* reaction SiCl* → Cl* + Si* on Ni/Si-terminated NiSi(010) (axes b < a < c): rev-vdW-DF2 (remark: not checked against measurements) reaction energy at infinite separation of the adsorbed species 0.02 eV
* gas-phase reaction HfCl2(NH2)2 → HfCl2(NH2) + NH2: ωB97M-V//PBE0-D3(BJ) (remark: not checked against measurements) reaction enthalpy for bond cleavage at 298 K 444.2 kJ/mol, ΔrG (298 K, 1 bar) 398 kJ/mol, ΔrG (500 K, 1 bar) 368 kJ/mol, ΔrG (700 K, 1 bar) 338 kJ/mol
* amorphous oxide with a metal composition of In:Ga:Zn = 2:1:2, Zn atom (bonded to 4 O; 2.27 Å from the defect) at interstitial H (charge -1; as H on metal; nearest metals Zn at 1.5 Å, Zn at 1.9 Å, Zn at 2.3 Å, In at 2.7 Å and Zn at 3.3 Å): HSE06 on r²SCAN geometries (remark: such values missed their lab check; a learned potential made the glass; usually not the lowest form at this charge; includes a lasting rearrangement of the glass) ⁶⁷Zn quadrupole coupling C_Q (eQV_zz/h) 25.1 MHz
* AlI2(ads) → AlI(ads) + I(ads) on Al-terminated Al3Ti(110): r²SCAN+rVV10//rev-vdW-DF2 (remark: this method puts whole depositions too far uphill) reaction energy at infinite separation of the adsorbed species 0.29 eV
* a-WO3 with 4.1 OH/nm² (W native oxide model), reaction C4H9S* + H2 → BuSH + H* at a full inhibitor layer of butanethiol (bound by BuSH + OH* → C4H9S* + H2O; 4.1 per nm²), 1.46 nm² supercell, gas pressure 10 Pa: transition-state theory on HSE06-D3(BJ)//r²SCAN+rVV10 (remark: r2SCAN+rVV10 missed its lab check on layers' densities and losses; one patch of a glass that a learned potential made) log10(k_rev/s⁻¹) at 250 °C 6.0, log10 k in s⁻¹ for the product desorption step at 250 °C 12.8, log10 of the reactive sticking probability at 250 °C -15.6
* gaseous Ir(MeCp)(chd), 10 Pa in 100 Pa of N2, chd: 1,3-cyclohexadiene: unimolecular rate theory on ωB97M(2)//PBE0-D3(BJ) (remark: the same calculation in ωB97M-V missed its lab check on main-group rates; faster routes may be missing) log10 of the upper-bound overall first-order rate of one-step unimolecular decomposition in s⁻¹ at 100 °C -35.7, log10 of the upper-bound overall first-order rate of one-step unimolecular decomposition in s⁻¹ at 200 °C -24.3, log10 of the upper-bound overall first-order rate of one-step unimolecular decomposition in s⁻¹ at 300 °C -16.7, log10 of the upper-bound overall first-order rate of one-step unimolecular decomposition in s⁻¹ at 400 °C -11.3, temperature for an upper-limit total one-step unimolecular decomposition rate of 0.01 s⁻¹ 690 °C
* gas-phase dissociative ionization e⁻ + Mo(OMe)4 → Mo(OMe)3⁺ + OCH3 + 2 e⁻: r²SCAN-D4//ωB97X-D3(BJ) (remark: not checked against measurements; a ground state's spin is unsure) thermochemical onset at 0 K 9.59 eV
* intermetallic Al3V (#139), Va_{Al} center, D0_22 phase, 2-fold Wyckoff position with site symmetry 4/mmm: r²SCAN + dilute-defect thermodynamics with r²SCAN vibrations (remark: this method missed its lab check on diffusion in compounds; uses lower magnetic states in which it wasn't relaxed) log₁₀ of the thermal-equilibrium defect concentration per lattice site at 400 °C at exact stoichiometry -14.2, log10 of the equilibrium defect site fraction (per lattice site) at 400 °C, 0.2 at.% Al excess -16.6, log10 of the equilibrium defect site fraction (per lattice site) at 400 °C, 0.2 at.% V excess -12.5
* diffusion of the interstitial C in bulk CsCl-type NiAl: RPBE (remark: not checked against measurements) migration barrier Em 0.41 eV
* gas-phase dissociation SbH2(SiMe3)⁺ → SbH(SiMe3) + H⁺: ωB97M-V//ωB97X-D3(BJ) (remark: not checked against measurements) E_diss at 0 K 8.41 eV
* amorphous In-Ga-Zn oxide (In:Ga:Zn = 10:1:1), O atom (bonded to 3 In and 1 Zn at 1.98 to 2.32 Å), defect-free, quenched sample 3: r2SCAN (remark: such values missed their lab check; a learned potential made the glass) ¹⁷O QCC (C_Q) -2.80 MHz, electric-field-gradient (EFG) asymmetry η 0.51
* the first transition state in the aqueous cleavage of the Hf-N bond of Hf(NH2)3-NHHf(NH2)3 (a cluster model of a nitrogen-rich nitride of Hf) by HF with H3O⁺, 3 further explicit waters, etchant at 1 mol/L, its parts already together, a path on which the metal first binds the new group; at this point: Hf-F forms: B3LYP-D4/C-PCM r(Hf–N_leaving) 2.230 Å, imaginary frequency (absolute value) 122 1/cm, length of the forming Hf–F bond 2.948 Å, angle between the incoming and leaving groups at the reaction center 68 degrees
* the bcc W(110) / 7 atomic planes of bcc Mo(110) / bcc W(110) junction, listed from the bottom up, strained by up to 0.4%, close-packed rows parallel: PBEsol + Landauer transport (remark: the same calculation in r2SCAN missed its lab check on sharp joins of pure metals; an idealized interface; may not be converged) specific resistance 0.146 fΩ m², electron reflection coefficient R (mean) 11.5 %, specific Landauer conductance (per unit area) 0.7872 ×10¹⁵ S/m²
* Cl-terminated Si(001)-(2×1) under +3.0% biaxial strain, reaction SiCl2(g) + Cl* → SiCl3* (insertion in a surface bond) at a surface Si atom, surface cell area 2.51 nm²: HSE06-D3(BJ)//r²SCAN+rVV10 (remark: not checked against measurements) activation barrier relative to the adsorbed state 0.27 eV, ETS − E(separated reactants) -0.09 eV, reverse activation barrier Ea(rev) 1.83 eV, maximum uphill energy along the reaction pathway, from any state to any later one 0.27 eV
* amorphous oxide with a metal composition of In:Ga:Zn = 1:1:2, O atom (bonded to 2 In, 1 Ga and 1 Zn; 3.78 Å from the defect) at interstitial H (charge -1; as H on metal; nearest metals Zn at 1.8 Å, In at 1.9 Å, Zn at 2.9 Å, Ga at 3.0 Å and Zn at 3.2 Å): LAK on r²SCAN geometries (remark: such values missed their lab check; a learned potential made the glass; usually not the lowest form at this charge; the sign means little, as η is near 1) ¹⁷O QCC (C_Q) -3.39 MHz
* gaseous SiF3(NMe2), name: (dimethylamino)trifluorosilane: ωB97X-D3(BJ) vibrational zero-point energy 2.538 eV
* first transition state in the aqueous cleavage of the Ti-O bond of Ti(OH)3-OTi(OH)3 (a cluster model of TiO2) by HF2⁻ with NH4⁺, 3 further explicit waters, etchant at 1 mol/L, its parts already together, a path on which the metal first binds the new group; at this point: Ti-F forms: B3LYP-D4/C-PCM r(Ti–O_leaving) 1.826 Å, imaginary frequency (absolute value) 102 1/cm, length of the forming Ti–F bond 2.747 Å, angle between the incoming and leaving groups at the reaction center 79 degrees
* wurtzite AlN with 4.17% Zn and 4.17% Hf on the cation sublattice, cell and ions relaxed to zero stress, single Al44Zn2Hf2N48 SQS cell: PBEsol (remark: not checked against measurements) cell parameter a 3.139 Å, c-axis lattice constant 5.004 Å
* first transition state in the aqueous cleavage of the Si-N bond of Si(OH)-NH at a corner of the cage Si4(NH)6, whose other corners bear H (a cluster model of silicon nitride) by H3PO4, 3 further explicit waters, etchant at 1 mol/L, associative path; at this point: Si-O forms: B3LYP-D4/C-PCM r(Si–N_leaving) 1.897 Å, imaginary frequency (absolute value) 90 1/cm, length of the forming Si–O bond 2.498 Å, angle between the incoming and leaving groups at the reaction center 178 degrees
* gaseous ReOCl3⁺, doublet, cation of: trichlorooxorhenium: ωB97X-D3(BJ) lowest Hirshfeld spin population on a single Cl atom 0.05, maximum Hirshfeld atomic spin population for Cl 0.15
* H2PO4⁻ attack on cluster-modeled low-k organosilicate (Si(CH3)(OH)2-OSiH3) in water with Si-O bond rupture, associative pathway, 3 additional explicit waters, etchant concentration 1 mol/L: ωB97M-V/SMD//B3LYP-D4 (remark: this method missed its lab check) Gibbs free energy of association of the separated reactants into the reactant complex at 25 °C 5.2 kJ/mol, Gibbs free energy of the first transition state (Si-O bond formation) relative to the separated reactants at 25 °C 55.5 kJ/mol, free energy ΔG of the reaction intermediate referenced to infinitely separated reactants (adduct, 25 °C) 52.6 kJ/mol, G_rel of transition state 2 (H transfer and Si–O bond rupture, 25 °C, zero at the isolated reactants) 72.9 kJ/mol, G(product complex) − G(separated reactants) at 25 °C 10.2 kJ/mol
* YAl3N4 (yttrium aluminum nitride) (#8), Co_{Y} center, atomically ordered alloy: HSE06 distance between Co and its nearest neighbor N in the -1 charge state 1.99 Å, magnitude of the Co displacement from its lattice site for defect charge -1 0.06 Å
* Ru (#194), unsupported 1.07-nm-thick nanosheet with (0001) faces, made, slab of 5 atomic layers, ordered F adlayer (7.9 atoms/nm²) on the top surface, 300 K, transport along [11-20]: r2SCAN (remark: not checked against measurements) ballistic conductance divided by width (Gb/W) 19.3 G₀/nm, Sharvin conductance per unit area 1.40 ×10¹⁵ S/m², bulk-normalized ballistic conductance per area 0.960, σ/σ_bulk (same constant τ) 0.705, ballistic conductance normalised by that of the bare film for the same transport direction 0.792
* amorphous oxide with a metal composition of In:Ga:Zn = 2:1:1, O atom (neighbours Ga at 1.82 Å (which has 4 O), In at 2.08 Å (5 O), In at 2.23 Å (6 O); 3.39 Å from the defect) at an O vacancy (charge 0; the missing O was bonded to 3 In and 1 Zn; nearest metals Zn at 1.7 Å, In at 1.8 Å, In at 2.2 Å, In at 2.6 Å and Zn at 3.5 Å): r²SCAN with a full core hole (remark: such values missed their lab check; a learned potential made the glass) O K-edge absorption onset shift relative to the same atom without the defect -0.28 eV, change in oxygen K-edge X-ray absorption centroid energy from that of the same atom without the defect 0.06 eV
* the reaction Ti(CH3CH(CH3)O)3* → Ti(CH3CH(CH3)O)2* + CH3CH(CH3)O* on Al-terminated γ-TiAl(110): rev-vdW-DF2 (remark: this method puts whole depositions too far uphill) reaction energy at infinite separation of the adsorbed species 0.49 eV
* MgO (Fm-3m), Sc on Mg's site, charge +1, no free-carrier scattering, 1e20 defects/cm³: r²SCAN + T-matrix and Boltzmann transport (remark: this method missed its lab check on dopants that give free carriers; the defect's scattering is probably a little low) average rate of phonon scattering by defects at 2 THz from bond-stiffness changes alone 0.050 ns⁻¹, average rate of phonon scattering by defects at 3 THz from bond-stiffness changes alone 0.23 ns⁻¹, average rate of phonon scattering by defects at 4 THz from bond-stiffness changes alone 0.74 ns⁻¹, average rate of phonon scattering by defects at 6 THz from bond-stiffness changes alone 3.4 ns⁻¹, average rate of phonon scattering by defects at 8 THz from bond-stiffness changes alone 21 ns⁻¹, average rate of phonon scattering by defects at 12 THz from bond-stiffness changes alone 120 ns⁻¹
* bare AlN(10-10) surface, C atom (bonded to H and 2 C; C-C 1.39 Å) of intact adsorbed pyridine, surface coverage 1.08 nm⁻²: HSE06 ΔSCF on r²SCAN+rVV10 geometries (remark: its lab check passed, but had no case like this; less sure, as electrons probably drifted into a level that the hole pulls down) C 1s binding energy (referenced to the vacuum level of the adsorbate-free surface, calibrated to one measured line) 291.11 eV
* amorphous oxide with a metal composition of In:Ga:Zn = 2:3:1, Ga atom (neighbours O at 1.79, 1.87 and 1.87 Å; H at 1.60 Å; nearest metal In at 3.04 Å; 1.6 Å from the defect) at an O vacancy holding one H (charge +1; as H on metal; the missing O was bonded to 2 In and 1 Ga; nearest metals Ga at 1.7 Å, In at 2.1 Å, In at 3.3 Å, In at 3.5 Å and Ga at 3.6 Å): r2SCAN (remark: such values missed their lab check; a learned potential made the glass) quadrupole interaction constant C_Q of the ⁷¹Ga nucleus -21.0 MHz, electric-field-gradient (EFG) asymmetry η 0.77
* gas-phase dissociation Mg(NH2)(OiPr)⁺ → Mg(OiPr) + NH2⁺: ωB97M-V//ωB97X-D3(BJ) (remark: not checked against measurements) E_diss at 0 K 6.09 eV
* Mo(cyclo[C(CHCH3)CHCHCHCHCH])(PhEt) adsorbed on Mo(110) precovered with 9.1 O per nm², 1.75 nm² cell, PhEt: ethylbenzene: rev-vdW-DF2 Bader charge on the adsorbate (net) -0.29 e, adsorbate-induced work function change -1.39 eV, highest harmonic vibrational frequency of the adsorbate 3116 1/cm
* amorphous Al2O3 bearing 7.2 OH groups per square nanometer, surface O atom (bonded to Al, and to Si of the adsorbate; accepting an H bond from O; 0.4 Å below the adsorbate-free surface's top heavy atom) beside reacted SiMe3Cl (split into C3H9Si (on O) and Cl (with no bond to the surface)), surface coverage 0.90 nm⁻²: r²SCAN on r²SCAN+rVV10 geometries (remark: one small patch, and a learned potential made the glass; the surface is metastable, as it has a lower form; other products may be lower) ground-state partial charge on O from Bader analysis -1.63 e, Bader charge on O in the core-hole state, including the charge of the hole -0.92 e
* gas-phase reaction Ru(CO)4(PMe3) → Ru(CO)4 + PMe3: r²SCAN-D4//PBE0-D3(BJ) (remark: this method missed its lab check) reaction enthalpy for bond cleavage at 298 K 199.6 kJ/mol